DFT results

| compound | symmetry | system | method | remark | result |
|---|---|---|---|---|---|
| W3S2Se2Te2 | P3m1 | -3% isotropic strain within the (0001) plane | r²SCAN+D3(BJ) | - | energy difference ΔE with respect to the unstrained lattice 30.38 meV atom⁻¹; mean in-plane stress σ_∥ (positive = tensile) -7.814 GPa |
| BaAg2IrF8 | P2/m | +4.5% biaxial strain in the (100) plane | DFT-r2SCAN | - | lattice constant a 4.263 Å; lattice parameter b 8.036 Å; lattice constant c 5.725 Å; calculated density 5.973 g/cm^3; avg. NN distance r_NN 2.176 Å; minimum distance from F to its nearest neighbors 1.939 Å |
| Sc2In2AlN5 | R3m | - | DFT-PBEsol | - | m_e* 0.40 m0 |
| RbCdInCl6 | P312 | - | optPBE-vdW | without LO-TO splitting | highest phonon wavenumber at q = 0 (without LO–TO splitting) 253 1/cm |